Relaxed structures from a DFT study of Co on Ga's site at the threading edge (a-type) dislocation in GaN (P63mc)

They can include metastable forms and reference structures, such as a clean host or a free molecule. Learned potentials proposed many of the starting structures, and made any amorphous part.

The defect in the dipole's cell (CoGa339N340, charge -2, net moment 3.6 μB), relaxed in r2SCAN:
680
Lattice="27.1054 0 -0.0001 1.511 27.6512 -0.0001 0 0 10.3674" pbc="T T T"
Ga 19.521 1.547 -0.001
Ga 16.191 1.608 -0.001
Ga 22.858 1.598 0
Ga 12.822 1.767 0
Ga 26.246 1.752 0.002
Ga 2.555 1.937 0.001
Ga 9.428 1.948 0
Ga 21.162 4.276 -0.001
Ga 4.12 4.735 0.002
Ga 7.868 4.753 0.002
Ga 19.522 7.012 -0.001
Ga 22.719 7.034 0
Ga 1.944 7.353 0
Ga 17.974 9.807 0.001
Ga 21.074 9.773 0.001
Ga 14.911 9.945 0.001
Ga 24.164 9.851 0.004
Ga 27.193 10.047 0.005
Ga 11.896 10.133 0.003
Ga 3.01 10.378 0.001
Ga 8.969 10.418 0
Ga 22.579 12.567 0.001
Ga 25.585 12.77 0.003
Ga 13.503 12.899 0
Ga 1.441 13.062 0.004
Ga 10.527 13.126 0.004
Ga 4.45 13.268 0.005
Ga 7.514 13.288 0.005
Ga 26.975 15.774 0.005
Ga 12.082 15.866 0.003
Ga 2.892 15.977 0.008
Ga 9.047 16.017 0.007
Ga 5.967 16.058 0.008
Ga 25.318 18.482 0.015
Ga 13.704 18.607 0.002
Ga 1.265 18.686 0.011
Ga 10.624 18.749 0.006
Ga 4.375 18.798 0.009
Ga 7.506 18.817 0.008
Ga 23.167 21.115 0.009
Ga 26.494 21.336 0.004
Ga 12.337 21.45 0.001
Ga 2.655 21.492 0.006
Ga 9.117 21.545 0.004
Ga 5.892 21.561 0.005
Ga 21.032 23.693 0.003
Ga 17.534 23.885 0.005
Ga 24.54 23.903 0.007
Ga 14.145 24.076 -0.001
Ga 27.948 24.101 0.004
Ga 4.198 24.246 0.003
Ga 10.809 24.23 0.001
Ga 7.507 24.288 0.002
Ga 22.718 26.487 0.001
Ga 15.943 26.657 0.001
Ga 26.138 26.661 0.004
Ga 2.443 26.844 0.003
Ga 12.555 26.839 0.001
Ga 5.835 26.997 0.001
Ga 9.177 26.995 0
N 19.595 18.06 1.838
N 17.976 9.812 1.946
N 21.077 9.776 1.945
N 24.17 9.857 1.947
N 14.905 9.954 1.948
N 11.878 10.147 1.948
N 27.209 10.056 1.947
N 3.034 10.38 1.93
N 8.942 10.421 1.929
N 5.988 10.653 1.907
N 19.524 12.552 1.932
N 22.575 12.574 1.935
N 16.501 12.7 1.938
N 25.58 12.779 1.942
N 13.507 12.916 1.945
N 1.434 13.071 1.943
N 10.531 13.137 1.942
N 4.437 13.296 1.936
N 7.525 13.316 1.936
N 21.038 15.269 1.91
N 18.043 15.418 1.918
N 24.014 15.479 1.929
N 15.081 15.684 1.94
N 26.97 15.788 1.946
N 12.085 15.881 1.945
N 2.884 15.993 1.946
N 9.056 16.032 1.946
N 5.968 16.07 1.947
N 22.449 18.137 1.89
N 16.696 18.438 1.931
N 25.347 18.502 1.947
N 13.683 18.622 1.944
N 1.278 18.697 1.95
N 10.62 18.758 1.949
N 23.316 21.126 1.94
N 18.647 21.16 1.885
N 15.494 21.301 1.939
N 26.554 21.341 1.947
N 19.522 1.528 1.964
N 16.194 1.587 1.965
N 22.857 1.573 1.966
N 12.819 1.748 1.965
N 26.249 1.727 1.966
N 2.56 1.914 1.968
N 9.423 1.929 1.968
N 5.995 2.092 1.975
N 17.883 4.277 1.961
N 21.164 4.263 1.961
N 24.471 4.335 1.962
N 14.589 4.372 1.962
N 0.728 4.498 1.965
N 11.245 4.539 1.965
N 4.165 4.712 1.974
N 7.821 4.732 1.974
N 19.524 7.008 1.955
N 22.732 7.03 1.956
N 16.323 7.073 1.955
N 25.954 7.145 1.957
N 13.122 7.214 1.957
N 2.091 7.365 1.956
N 9.894 7.417 1.956
N 5.211 7.801 1.956
N 6.779 7.811 1.957
N 4.381 18.803 1.952
N 7.508 18.822 1.952
N 2.676 21.486 1.956
N 9.111 21.54 1.956
N 12.31 21.45 1.951
N 5.898 21.554 1.957
N 21.031 23.635 1.984
N 17.508 23.881 1.968
N 24.557 23.88 1.972
N 14.129 24.064 1.96
N 27.962 24.081 1.964
N 4.202 24.227 1.963
N 10.804 24.214 1.961
N 7.507 24.273 1.963
N 19.351 26.457 1.97
N 22.716 26.455 1.972
N 15.937 26.638 1.965
N 26.142 26.632 1.968
N 2.446 26.817 1.966
N 12.552 26.818 1.964
N 5.832 26.972 1.968
N 9.179 26.973 1.967
Ga 17.851 0.665 2.592
Ga 21.193 0.662 2.593
Ga 14.472 0.824 2.592
Ga 24.584 0.818 2.594
Ga 0.889 1.002 2.595
Ga 11.085 1.006 2.593
Ga 4.309 1.176 2.592
Ga 7.68 1.177 2.591
Ga 16.219 3.433 2.592
Ga 19.521 3.374 2.593
Ga 22.83 3.418 2.593
Ga 12.883 3.588 2.593
Ga 26.184 3.563 2.594
Ga 2.482 3.753 2.598
Ga 9.5 3.772 2.597
Ga 5.995 3.971 2.598
Ga 17.909 6.119 2.593
Ga 21.135 6.104 2.594
Ga 14.687 6.215 2.593
Ga 24.373 6.174 2.594
Ga 0.527 6.332 2.594
Ga 11.45 6.378 2.592
Ga 3.816 6.532 2.595
Ga 8.176 6.554 2.596
Ga 19.519 8.846 2.594
Ga 16.401 8.914 2.595
Ga 22.649 8.867 2.596
Ga 25.757 8.98 2.599
Ga 13.324 9.056 2.597
Ga 1.698 9.188 2.601
Ga 10.292 9.248 2.6
Ga 4.609 9.556 2.595
Ga 7.378 9.572 2.594
Ga 17.978 11.646 2.592
Ga 21.057 11.607 2.591
Ga 24.132 11.689 2.596
Ga 14.944 11.798 2.593
Ga 27.149 11.9 2.596
Ga 11.946 11.999 2.595
Ga 3.005 12.201 2.598
Ga 8.973 12.242 2.597
Ga 5.986 12.409 2.598
Ga 19.508 14.372 2.582
Ga 22.577 14.394 2.589
Ga 16.498 14.538 2.586
Ga 25.574 14.616 2.594
Ga 13.525 14.768 2.592
Ga 1.432 14.905 2.598
Ga 10.529 14.971 2.596
Ga 4.443 15.101 2.601
Ga 7.506 15.122 2.6
Ga 21.031 17.07 2.56
Ga 18.07 17.247 2.571
Ga 23.986 17.305 2.597
Ga 15.137 17.536 2.588
Ga 26.922 17.629 2.603
Ga 12.117 17.721 2.594
Ga 2.854 17.818 2.6
Ga 5.95 17.893 2.599
Ga 9.051 17.858 2.597
Ga 17.004 20.273 2.579
Ga 25.033 20.32 2.598
Ga 13.86 20.457 2.583
Ga 28.21 20.524 2.591
Ga 4.305 20.632 2.594
Ga 10.689 20.591 2.59
Ga 7.503 20.653 2.594
Ga 19.171 22.887 2.593
Ga 22.894 22.911 2.608
Ga 15.761 23.119 2.583
Ga 26.321 23.154 2.595
Ga 2.565 23.315 2.593
Ga 12.43 23.282 2.588
Ga 5.866 23.389 2.593
Ga 9.143 23.376 2.591
Ga 21.031 25.53 2.592
Ga 17.599 25.711 2.589
Ga 24.471 25.715 2.592
Ga 14.204 25.897 2.59
Ga 27.888 25.912 2.594
Ga 4.169 26.067 2.593
Ga 7.506 26.117 2.592
Ga 10.836 26.056 2.591
Co 19.69 19.781 2.655
Ga 22.069 19.861 2.715
N 19.714 19.802 4.418
N 17.913 6.125 4.547
N 21.128 6.111 4.547
N 14.711 6.216 4.546
N 24.348 6.181 4.546
N 0.447 6.326 4.544
N 11.534 6.367 4.543
N 3.561 6.495 4.525
N 8.438 6.516 4.525
N 19.516 8.84 4.539
N 16.403 8.904 4.539
N 22.643 8.86 4.539
N 13.34 9.04 4.539
N 25.741 8.968 4.539
N 1.663 9.167 4.536
N 10.333 9.226 4.536
N 4.539 9.542 4.507
N 7.453 9.558 4.507
N 17.968 11.628 4.531
N 21.056 11.591 4.53
N 24.141 11.669 4.534
N 14.933 11.775 4.535
N 27.163 11.874 4.537
N 11.94 11.977 4.538
N 3.005 12.193 4.529
N 8.978 12.235 4.529
N 5.989 12.372 4.518
N 19.5 14.346 4.513
N 22.592 14.366 4.519
N 16.478 14.508 4.524
N 25.608 14.575 4.531
N 13.51 14.742 4.536
N 1.45 14.886 4.537
N 10.519 14.956 4.537
N 4.455 15.081 4.534
N 7.499 15.102 4.534
N 21.048 17.03 4.478
N 18.045 17.205 4.5
N 24.045 17.237 4.517
N 15.123 17.511 4.531
N 26.947 17.606 4.541
N 12.106 17.704 4.54
N 2.87 17.803 4.542
N 9.044 17.845 4.542
N 5.953 17.882 4.542
N 22.359 19.821 4.53
N 16.944 20.275 4.534
N 25.153 20.334 4.54
N 1.152 20.525 4.546
N 13.834 20.452 4.541
N 4.321 20.633 4.548
N 10.679 20.588 4.546
N 7.503 20.653 4.548
N 17.848 0.691 4.559
N 21.196 0.692 4.56
N 14.47 0.855 4.556
N 24.587 0.857 4.557
N 0.889 1.038 4.559
N 11.084 1.035 4.558
N 4.314 1.212 4.563
N 7.676 1.21 4.562
N 19.52 3.393 4.554
N 22.827 3.44 4.554
N 16.22 3.452 4.554
N 12.891 3.606 4.554
N 26.176 3.588 4.554
N 2.468 3.772 4.562
N 9.515 3.785 4.561
N 5.996 4.034 4.574
N 19.168 22.943 4.564
N 22.909 22.963 4.574
N 15.751 23.146 4.555
N 26.335 23.193 4.563
N 2.573 23.339 4.557
N 12.424 23.299 4.553
N 5.868 23.404 4.554
N 9.141 23.389 4.553
N 21.034 25.558 4.569
N 17.595 25.75 4.557
N 24.479 25.765 4.558
N 14.199 25.931 4.555
N 27.894 25.954 4.557
N 4.176 26.099 4.558
N 7.506 26.139 4.557
N 10.83 26.084 4.557
Ga 4.884 7.716 5.091
Ga 7.11 7.731 5.091
Ga 19.521 1.545 5.183
Ga 16.192 1.607 5.182
Ga 22.858 1.597 5.184
Ga 12.82 1.77 5.183
Ga 26.248 1.755 5.185
Ga 2.556 1.94 5.185
Ga 9.427 1.951 5.184
Ga 5.996 2.127 5.182
Ga 17.883 4.288 5.182
Ga 21.161 4.276 5.183
Ga 14.595 4.382 5.181
Ga 24.463 4.351 5.182
Ga 0.709 4.509 5.18
Ga 11.265 4.545 5.178
Ga 4.121 4.736 5.186
Ga 7.867 4.754 5.186
Ga 19.522 7.011 5.183
Ga 22.718 7.033 5.183
Ga 16.335 7.073 5.182
Ga 25.909 7.145 5.183
Ga 13.168 7.208 5.181
Ga 1.945 7.352 5.183
Ga 10.043 7.402 5.182
Ga 17.974 9.806 5.184
Ga 21.073 9.773 5.185
Ga 24.164 9.85 5.188
Ga 14.91 9.941 5.185
Ga 27.195 10.043 5.189
Ga 11.896 10.132 5.186
Ga 3.011 10.377 5.184
Ga 8.969 10.417 5.184
Ga 5.99 10.576 5.173
Ga 19.52 12.547 5.181
Ga 22.578 12.567 5.185
Ga 16.493 12.687 5.182
Ga 25.593 12.758 5.187
Ga 13.501 12.897 5.184
Ga 1.443 13.059 5.187
Ga 10.527 13.125 5.187
Ga 4.451 13.267 5.189
Ga 7.514 13.287 5.189
Ga 21.04 15.272 5.167
Ga 18.04 15.411 5.172
Ga 24.036 15.451 5.185
Ga 15.077 15.666 5.178
Ga 26.981 15.771 5.186
Ga 12.079 15.864 5.186
Ga 2.896 15.976 5.191
Ga 9.046 16.016 5.19
Ga 5.969 16.057 5.191
Ga 19.621 18.084 5.152
Ga 22.467 18.11 5.178
Ga 16.718 18.426 5.16
Ga 25.342 18.493 5.175
Ga 13.689 18.609 5.184
Ga 1.284 18.69 5.191
Ga 10.618 18.749 5.189
Ga 4.384 18.798 5.192
Ga 7.507 18.818 5.191
Ga 18.656 21.13 5.161
Ga 23.429 21.138 5.182
Ga 15.478 21.307 5.185
Ga 26.61 21.358 5.194
Ga 2.695 21.499 5.189
Ga 9.109 21.547 5.187
Ga 12.304 21.455 5.185
Ga 5.903 21.563 5.189
Ga 21.042 23.658 5.192
Ga 17.511 23.906 5.182
Ga 24.564 23.924 5.191
Ga 14.13 24.091 5.183
Ga 27.966 24.118 5.189
Ga 10.803 24.235 5.184
Ga 4.205 24.253 5.187
Ga 7.507 24.292 5.186
Ga 19.348 26.478 5.181
Ga 22.72 26.481 5.182
Ga 15.938 26.665 5.184
Ga 26.144 26.669 5.187
Ga 12.551 26.845 5.184
Ga 2.448 26.851 5.187
Ga 5.837 27.001 5.185
Ga 9.176 26.999 5.184
N 19.522 1.529 7.148
N 16.194 1.587 7.149
N 22.858 1.574 7.15
N 12.818 1.749 7.148
N 26.251 1.73 7.149
N 17.883 4.278 7.144
N 21.164 4.264 7.144
N 24.471 4.336 7.146
N 14.589 4.372 7.146
N 0.728 4.499 7.149
N 11.245 4.539 7.149
N 19.524 7.008 7.138
N 22.732 7.03 7.139
N 16.324 7.074 7.139
N 25.953 7.145 7.141
N 13.122 7.214 7.141
N 2.091 7.364 7.14
N 9.894 7.417 7.14
N 5.212 7.8 7.14
N 6.78 7.811 7.141
N 17.977 9.814 7.129
N 21.077 9.777 7.129
N 24.17 9.857 7.131
N 14.906 9.954 7.132
N 11.878 10.147 7.132
N 27.211 10.054 7.131
N 3.035 10.379 7.113
N 8.943 10.421 7.113
N 5.988 10.653 7.09
N 19.525 12.557 7.116
N 22.574 12.579 7.119
N 16.501 12.701 7.123
N 25.583 12.772 7.127
N 13.508 12.916 7.129
N 1.436 13.068 7.126
N 10.532 13.137 7.126
N 4.438 13.295 7.12
N 7.526 13.316 7.12
N 21.037 15.286 7.088
N 18.043 15.421 7.105
N 24.027 15.466 7.119
N 15.08 15.684 7.123
N 26.976 15.783 7.128
N 12.085 15.88 7.129
N 2.888 15.991 7.13
N 9.056 16.032 7.13
N 5.97 16.069 7.13
N 19.574 18.101 7.069
N 22.492 18.111 7.094
N 16.685 18.44 7.105
N 25.37 18.501 7.122
N 13.677 18.623 7.127
N 1.293 18.699 7.134
N 4.387 18.803 7.136
N 7.51 18.822 7.135
N 10.618 18.759 7.133
N 18.553 21.157 7.105
N 23.512 21.183 7.129
N 15.462 21.307 7.14
N 26.612 21.35 7.15
N 2.696 21.489 7.143
N 9.109 21.541 7.141
N 12.3 21.452 7.138
N 5.904 21.555 7.142
N 17.499 23.888 7.147
N 14.125 24.069 7.144
N 27.971 24.09 7.149
N 4.206 24.23 7.148
N 10.803 24.216 7.146
N 7.508 24.274 7.147
N 15.936 26.639 7.149
N 12.551 26.82 7.148
N 2.561 1.916 7.152
N 9.423 1.93 7.152
N 5.995 2.093 7.159
N 4.166 4.713 7.157
N 7.821 4.732 7.158
N 21.035 23.628 7.164
N 24.575 23.905 7.156
N 19.35 26.456 7.153
N 22.718 26.456 7.154
N 26.147 26.64 7.151
N 2.448 26.82 7.15
N 5.833 26.974 7.152
N 9.179 26.974 7.151
Ga 19.915 19.943 7.607
Ga 22.151 19.957 7.599
Ga 21.039 17.09 7.736
Ga 18.055 17.251 7.745
Ga 17.851 0.665 7.774
Ga 21.193 0.664 7.775
Ga 14.472 0.826 7.777
Ga 24.586 0.823 7.778
Ga 0.89 1.005 7.78
Ga 11.085 1.007 7.778
Ga 4.309 1.177 7.776
Ga 7.68 1.178 7.776
Ga 16.219 3.433 7.776
Ga 19.521 3.374 7.776
Ga 22.83 3.418 7.777
Ga 12.883 3.588 7.776
Ga 26.184 3.565 7.778
Ga 2.482 3.754 7.782
Ga 9.5 3.772 7.781
Ga 5.995 3.971 7.782
Ga 17.909 6.119 7.777
Ga 21.134 6.104 7.777
Ga 14.687 6.215 7.776
Ga 24.372 6.175 7.778
Ga 0.527 6.332 7.778
Ga 11.451 6.378 7.776
Ga 3.817 6.532 7.779
Ga 8.177 6.554 7.78
Ga 19.519 8.847 7.778
Ga 16.402 8.915 7.779
Ga 22.649 8.868 7.78
Ga 25.756 8.98 7.783
Ga 13.324 9.057 7.781
Ga 1.699 9.187 7.785
Ga 10.292 9.247 7.783
Ga 4.61 9.555 7.779
Ga 7.378 9.572 7.778
Ga 17.979 11.648 7.775
Ga 21.057 11.609 7.775
Ga 24.131 11.691 7.779
Ga 14.945 11.798 7.778
Ga 27.152 11.897 7.781
Ga 11.947 11.999 7.779
Ga 3.006 12.2 7.781
Ga 8.973 12.242 7.781
Ga 5.987 12.408 7.782
Ga 19.512 14.38 7.763
Ga 22.573 14.401 7.769
Ga 16.498 14.539 7.77
Ga 25.583 14.607 7.779
Ga 13.525 14.767 7.775
Ga 1.436 14.902 7.781
Ga 10.529 14.97 7.78
Ga 4.446 15.1 7.784
Ga 7.507 15.121 7.783
Ga 24.017 17.293 7.771
Ga 15.131 17.535 7.767
Ga 26.936 17.625 7.777
Ga 12.114 17.72 7.777
Ga 2.862 17.816 7.784
Ga 5.953 17.892 7.783
Ga 9.051 17.857 7.781
Ga 16.963 20.263 7.766
Ga 25.104 20.316 7.788
Ga 1.134 20.523 7.785
Ga 13.843 20.456 7.776
Ga 4.315 20.632 7.781
Ga 10.685 20.591 7.777
Ga 7.504 20.653 7.78
Ga 19.151 22.906 7.763
Ga 22.921 22.921 7.776
Ga 15.754 23.123 7.768
Ga 26.329 23.162 7.775
Ga 2.57 23.318 7.777
Ga 12.428 23.284 7.772
Ga 5.867 23.39 7.777
Ga 9.143 23.377 7.776
Ga 21.033 25.529 7.769
Ga 17.597 25.715 7.776
Ga 24.477 25.728 7.779
Ga 14.203 25.9 7.776
Ga 27.89 25.917 7.779
Ga 4.171 26.069 7.777
Ga 7.507 26.118 7.776
Ga 10.836 26.058 7.775
N 21.045 17.003 9.648
N 17.847 0.694 9.742
N 21.197 0.695 9.743
N 14.472 0.85 9.74
N 24.585 0.851 9.742
N 0.887 1.032 9.743
N 11.086 1.031 9.742
N 4.313 1.209 9.747
N 7.677 1.208 9.747
N 19.52 3.394 9.737
N 22.828 3.441 9.738
N 16.219 3.453 9.737
N 12.891 3.604 9.738
N 26.175 3.586 9.739
N 2.467 3.77 9.746
N 9.516 3.784 9.745
N 17.913 6.125 9.73
N 21.128 6.112 9.731
N 14.711 6.217 9.729
N 24.348 6.181 9.73
N 0.447 6.326 9.728
N 11.535 6.367 9.727
N 3.561 6.495 9.709
N 8.438 6.516 9.709
N 19.516 8.841 9.723
N 16.403 8.905 9.723
N 22.643 8.861 9.723
N 13.341 9.042 9.723
N 25.741 8.969 9.723
N 1.661 9.17 9.72
N 10.333 9.226 9.72
N 4.538 9.542 9.691
N 7.453 9.559 9.691
N 17.967 11.629 9.714
N 21.056 11.592 9.714
N 24.141 11.672 9.717
N 14.937 11.781 9.719
N 27.157 11.882 9.722
N 11.942 11.979 9.722
N 3.003 12.195 9.713
N 8.978 12.236 9.713
N 5.988 12.373 9.702
N 19.499 14.345 9.695
N 22.589 14.366 9.701
N 16.49 14.523 9.708
N 25.59 14.597 9.718
N 13.515 14.745 9.72
N 1.443 14.891 9.72
N 10.521 14.958 9.721
N 4.452 15.083 9.719
N 7.499 15.104 9.718
N 18.077 17.239 9.674
N 23.99 17.29 9.702
N 15.145 17.516 9.714
N 26.919 17.613 9.723
N 12.116 17.707 9.724
N 2.856 17.806 9.727
N 9.047 17.847 9.726
N 5.949 17.884 9.727
N 20.243 19.854 9.666
N 21.808 19.866 9.675
N 17.125 20.246 9.721
N 24.934 20.306 9.746
N 13.896 20.449 9.733
N 28.184 20.521 9.741
N 4.297 20.634 9.736
N 10.698 20.588 9.733
N 7.502 20.654 9.734
N 19.212 22.942 9.731
N 22.859 22.954 9.748
N 15.779 23.131 9.737
N 26.303 23.174 9.742
N 2.56 23.332 9.74
N 12.435 23.294 9.737
N 5.864 23.402 9.738
N 9.143 23.387 9.737
N 21.033 25.577 9.748
N 17.603 25.737 9.743
N 24.469 25.751 9.747
N 14.206 25.92 9.74
N 27.886 25.942 9.743
N 4.172 26.094 9.743
N 7.506 26.136 9.741
N 10.833 26.079 9.741
N 5.996 4.032 9.758
Ga 4.884 7.717 10.275
Ga 7.11 7.731 10.275
Ga 19.654 18.095 10.315
Ga 22.403 18.126 10.347
Ga 5.996 2.125 10.365
Ga 17.883 4.288 10.366
Ga 14.594 4.383 10.364
Ga 24.463 4.351 10.366
Ga 0.708 4.508 10.364
Ga 11.265 4.545 10.362
Ga 16.335 7.074 10.366
Ga 25.909 7.146 10.366
Ga 13.168 7.21 10.364
Ga 10.044 7.402 10.366
Ga 5.989 10.577 10.357
Ga 19.519 12.546 10.364
Ga 16.497 12.695 10.365
Ga 21.037 15.26 10.357
Ga 18.055 15.427 10.354
Ga 24.013 15.474 10.366
Ga 15.082 15.668 10.363
Ga 16.74 18.418 10.363
Ga 18.878 21.101 10.355
Ga 15.58 21.286 10.36
Ga 19.347 26.485 10.366
